| compound | space group | system | theory | remark | substitutional energy [eV] |
|---|---|---|---|---|---|
| SnSi4Ge5 | Cm, monoclinic | Ga substitutional on Si (GaSi) (site 3 of 4), 1 in 12 | PBE+D3(BJ) | doubtful: it includes the strain energy of another functional's geometry | 0.1 |
| B1 aluminium nitride | - | Se substitutional on N (SeN), 1 in 16 | r²SCAN | doubtful: it includes the strain energy of another functional's geometry | 9.9 |
| CdHg2Te3 | C2, monoclinic | Ga substitutional on Hg (GaHg), 1 in 8 | r²SCAN | - | 0.5 |
| Ga2AlN3 | Immm, orthorhombic | Zr substitutional on Ga (ZrGa), 1 in 10 | GGA-PBE | doubtful: it includes the strain energy of another functional's geometry | -2.2 |
| PdZnAl4 | I422 | Ga substituting for Zn, 1 in 4 | GGA-PBE | - | 0.1 |
| titanium(IV) selenide (TiSe2) | - | Zr substitutional on Ti (ZrTi) in a sheet, 1 in 12 | GGA-PBE | - | -0.6 |
| MoTaS3Se | P3m1 | As substituting for Se, 1 in 4 | optB88-vdW | doubtful: it includes the strain energy of another functional's geometry | 1.5 |
| InH2F | P4/mmm, tetragonal | S substitutional on F (SF), 1 in 8 | SevenNet-l3i5 (machine-learned potential) | - | 4.3 |
| strontium titanium oxide (SrTiO3) | R3m, rhombohedral | In substitutional on Ti (InTi), 1 in 7 | GGA-PBE | - | 7.1 |
| IrO2 | P42/mnm | Ga substituting for Ir, 1 in 8 | GGA-PBE | doubtful: it includes the strain energy of another functional's geometry | -2.3 |
| Hf3ZrN4 | Pm-3m, cubic | C substitutional on N (CN) (next to 6 Hf), 1 in 16 | GGA-PBEsol | - | 1.4 |
| Ta5NbN3 | Cm, monoclinic | O substitutional on N (ON) (site 2 of 2), 1 in 9 | SevenNet-l3i5 (machine-learned potential) | - | 0.0 |
| Ge3Si | P2/m, monoclinic | As substitutional on Ge (AsGe) (next to 3 Ge and 1 Si), 1 in 24 | GGA-PBE | - | 0.4 |
| Si2CGe | R3m, rhombohedral | B substitutional on C (BC) (site 2 of 2), 1 in 8 | PET-MAD-S 1.6 (machine-learned potential) | - | -0.5 |
| TiSnTe4 | P3m1, trigonal | In substitutional on Sn (InSn), 1 in 4 | rev-vdW-DF2 | doubtful: it includes the strain energy of another functional's geometry | -0.2 |
| SnGeSi2O8 | Immm, orthorhombic | Ga substitutional on Sn (GaSn), 1 in 4 | PET-OMat-S (machine-learned potential) | - | 0.1 |
| Nb2AlC MAX phase | P6_3/mmc, hexagonal | Ge substitutional on Al (GeAl), 1 in 8 | GGA-PBE | - | 0.1 |
| gold (Au) | - | Pt on a lattice site (PtAu), 1 in 27 | MS2 | doubtful: it includes the strain energy of another functional's geometry | -0.1 |
| MoCrC2 | P6_3/mmc, hexagonal | Hf substitutional on Mo (HfMo), 1 in 8 | r²SCAN | doubtful: it includes the strain energy of another functional's geometry | -0.1 |
| lutetium scandium oxide (LuScO3) | P3m1, trigonal | Pb substitutional on Sc (PbSc), 1 in 6 | LDA | - | 7.6 |
| WMoSeSTe2 | P3m1, trigonal | As substitutional on Se (AsSe), 1 in 4 | rev-vdW-DF2 | - | 1.3 |
| VCo2Sn | Fm-3m, cubic | Al substitutional on Sn (Al_Sn), 1 in 8 | PET-OMat-S (machine-learned potential) | - | -1.4 |
| SnSi2Ge3 | P3m1 | Ga substituting for Si (site 2 of 2), 1 in 8 | PET-OMAD-S (machine-learned potential) | - | -0.2 |
| Ge7Si3 | Cm, monoclinic | Ga substitutional on Si (GaSi) (site 2 of 3), 1 in 9 | GGA-PBE | doubtful | 0.1 |